DFT results

According to TPSS, a 2D sheet of indium sulfide (InS) (+0.75% uniaxial strain in its plane, at right angles to a shortest lattice vector) has an electron affinity χ of 4.32 eV.

According to HSEsol, a sheet of CdF2 (+3.2% uniaxial strain along a shortest lattice vector) has an electron affinity χ of 4.54 eV.

According to DFT-r2SCAN, a 2D sheet of PtZrS2Se2 (+3% uniaxial strain along a shortest lattice vector) (remark: doubtful) has an electron affinity χ of 5.32 eV.

At the LDA+U level, a 2D sheet of NiClI (+2.4% biaxial strain in its plane) (remark: doubtful) shows an electron affinity χ of 4.53 eV.

At the HSE06@PBE level, a 2D sheet of indium chloride (InCl) (on the lattice of InBr) shows an electron affinity χ of 2.41 eV.

At the r2SCAN+D3(BJ) level, a 2D sheet of Bi4SeS5 (remark: doubtful) shows an electron affinity χ of 5.09 eV.

At the DFT-PBE level, a sheet of In6Se5S (remark: doubtful) shows an electron affinity χ of 4.49 eV.

At the DFT-PBEsol level, a 2D sheet of hafnium tin sulfide (HfSnS4) shows an electron affinity χ of 6.26 eV.

According to MS2, a sheet of BN has an electron affinity χ of 0.97 eV.

According to DFT-r2SCAN, a 2D sheet of tin platinum selenide (SnPt2Se6) (on the lattice of SnPt2S6) has an electron affinity χ of 4.49 eV.

According to DFT-HSE06, a sheet of SnSe has an electron affinity χ of 3.21 eV.

According to DFT-PBE, a 2D sheet of tungsten molybdenum telluride (WMoTe4) has an electron affinity χ of 3.72 eV.

At the HSE06@PBE level, a 2D sheet of tin sulfide (SnS) (+1.5% biaxial strain in its plane) shows an electron affinity χ of 2.91 eV.

According to DFT-PBEsol, a 2D sheet of Ga2In4Se5S (+1.5% biaxial strain in its plane) (remark: doubtful) has an electron affinity χ of 4.47 eV.

At the DFT-PBEsol level, a 2D sheet of Sb2Se3 shows an electron affinity χ of 4.93 eV.

At the DFT-PBE level, a sheet of Ge2SbAlS5 (+1.6% biaxial strain in its plane) (remark: doubtful) shows an electron affinity χ of 4.21 eV.